Computed values

Crystal & Symmetry & Case & Theory & Remark & Result \\
\hline
CuGeO3 & P21/c & (010) surface, 6.8 Å film & HSE06 & doubtful: two programs disagree under PBEsol & magnetic moment 0.20 μB per atom \\
Au-Ag-Bi compound AuAg₁₄Bi & Amm2 & - & r2SCAN & - & lattice constant a 9.578 Å; lattice constant b 5.922 Å; lattice constant c 10.22 Å \\